Simulation summary

La₂FeVS₆ [Fm3̄m] by GGA-PBEsol → volume 18.7 Å³ per atom